Calculated properties

At the r2SCAN-D4//ωB97X-D3(BJ) level, the gas-phase dissociative electron attachment e⁻ + CoCp(NCMe) → Co(NCMe)⁻ (as loosely held pieces) + Cp (NCMe: acetonitrile) (remark: not checked against measurements; a ground state's spin is unsure; another form is lower in this method) shows a thermochemical threshold at 0 K of 3.47 eV. At the B2GP-PLYP-D3(BJ)//ωB97X-D3(BJ) level, the gas-phase ion-pair formation e⁻ + Hf(NMe2)(OH)3 → Hf(OH)3⁻ + NMe2⁺ (rearranged) + e⁻ (remark: not checked against measurements) shows a thermochemical threshold at 0 K of 9.30 eV. At the CCSD(T)//ωB97X-D3(BJ) level, the gas-phase dissociative electron attachment e⁻ + Se(NHMe)(NEtMe) → Se(NHMe) + NEtMe⁻ (remark: not checked against measurements) shows a thermochemical threshold at 0 K of 1.32 eV. According to r2SCAN-D4//ωB97X-D3(BJ), the gas-phase dissociative ionization e⁻ + FeCpMe(CO)2 → FeMe(CO)2 + Cp⁺ + 2 e⁻ (remark: not checked against measurements; the double hybrid and the other functionals disagree; a ground state's spin is unsure) has a thermochemical threshold at 0 K of 12.17 eV. According to CCSD(T)//ωB97X-D3(BJ), the gas-phase ion-pair formation e⁻ + Si(iBu)Cl3 → SiCl3⁻ + iBu⁺ (rearranged) + e⁻ (remark: not checked against measurements) has a thermochemical threshold at 0 K of 7.61 eV. At the B2GP-PLYP-D3(BJ)//ωB97X-D3(BJ) level, the gas-phase dissociative ionization e⁻ + Zr(OMe)3(OSiMe3) → Zr(OMe)2(OSiMe3) + OCH3⁺ (rearranged) + 2 e⁻ (remark: not checked against measurements) shows a thermochemical threshold at 0 K of 12.14 eV. At the PBE0-D3(BJ)//ωB97X-D3(BJ) level, the gas-phase dissociative ionization e⁻ + ScCp2(SH) → ScCp2⁺ + SH + 2 e⁻ (remark: not checked against measurements) shows a thermochemical threshold at 0 K of 8.94 eV. According to r2SCAN-D4//ωB97X-D3(BJ), the tert-butyl-cation-forming dissociative ionization of gas-phase Sc(tBu)Cl2, e⁻ + Sc(tBu)Cl2 → ScCl2 + [C(CH3)3]⁺ + 2 e⁻ (remark: not checked against measurements) has a thermochemical threshold at 0 K of 9.31 eV. At the ωB97M-V//ωB97X-D3(BJ) level, the gas-phase dissociative electron attachment e⁻ + Nb(O)HEt2 → Nb(O)Et2⁻ (rearranged) + H (remark: not checked against measurements; a ground state's spin is unsure) shows a thermochemical threshold at 0 K of 2.32 eV. According to PBE0-D3(BJ)//ωB97X-D3(BJ), the gas-phase dissociative electron attachment e⁻ + As(NH2)(NHtBu)2 → As(NHtBu)2 + NH2⁻ (remark: not checked against measurements) has a thermochemical threshold at 0 K of 2.31 eV. According to r2SCAN-D4//ωB97X-D3(BJ), the gas-phase dissociative ionization e⁻ + Si(NMe2)(OMe)2 → Si(OMe)2 + NMe2⁺ (rearranged) + 2 e⁻ (remark: not checked against measurements) has a thermochemical threshold at 0 K of 7.99 eV. At the B2GP-PLYP-D3(BJ)//ωB97X-D3(BJ) level, the gas-phase dissociative electron attachment e⁻ + LaCl3(CO) → LaCl3⁻ + CO (remark: not checked against measurements) shows a thermochemical threshold at 0 K of -0.93 eV. At the r2SCAN-D4//ωB97X-D3(BJ) level, the gas-phase ion-pair formation e⁻ + RhCp(CO)(thf) → Rh(CO)(thf)⁺ + Cp⁻ + e⁻ (thf: tetrahydrofuran) (remark: not checked against measurements; a ground state's spin is unsure) shows a thermochemical threshold at 0 K of 7.97 eV. At the ωB97M-V//ωB97X-D3(BJ) level, the gas-phase dissociative electron attachment e⁻ + TeMe(OSiMe3) → TeMe + OSiMe3⁻ (remark: not checked against measurements) shows a thermochemical threshold at 0 K of -0.17 eV. According to PBE0-D3(BJ)//ωB97X-D3(BJ), the gas-phase dissociative ionization e⁻ + VCl3(NEt2) → VCl2(NEt2)⁺ + Cl + 2 e⁻ (remark: not checked against measurements) has a thermochemical threshold at 0 K of 11.07 eV. According to r2SCAN-D4//ωB97X-D3(BJ), the gas-phase dissociative electron attachment e⁻ + La(NH2)(NEtMe)2 → La(NH2)(NEtMe)⁻ + NEtMe (remark: not checked against measurements) has a thermochemical threshold at 0 K of 2.75 eV.